Compound  Symmetry  Case  Method  Remark  Result
monoclinic TiGeN2O  Cc, #9  -  r²SCAN  -  atomic volume 15.4 Å^3/atom
Rb3BrI2  P-3m1  on the lattice of K3BrI2  SCAN  -  calculated smallest valence-to-conduction band gap at the same k-point 4.563 eV
orthorhombic Sc2S2Te  Immm, #71  -  LAK  -  electron band mass 0.75 m_e
rhombohedral Ni5AuSn6  R-3, #148  -1.5% isotropic strain within the (0001) plane  r²SCAN  -  a 6.860 angstrom; lattice parameter c 15.55 angstrom; mass per unit volume 9.452 g/cm3; avg. NN distance r_NN 2.556 angstrom; shortest bond length from Au to its first coordination sphere 2.594 angstrom; longest Au–X distance (X = first-shell neighbor) 2.764 angstrom
orthorhombic Al4As3Sb  Pmm2, #25  -0.5% isotropic strain within the (001) plane  MS1  -  energy difference ΔE with respect to the unstrained lattice 0.447 meV/atom; mean biaxial stress (tension positive) -0.565 GPa
rhombohedral Ga7AlSb8  R3m, #160  -  HSE06  -  calculated smallest valence-to-conduction band gap at the same k-point 0.821 eV
monoclinic WAs2  C2/m, #12  -0.5% isotropic strain within the (001) plane  CHGNet 0.3.0 (machine-learned potential)  without LO-TO splitting  highest phonon wavenumber at q = 0 (without LO–TO splitting) 230 1/cm
orthorhombic Ag4BrCl3  Amm2, #38  -  HSE06  -  calculated band-gap energy 2.41 eV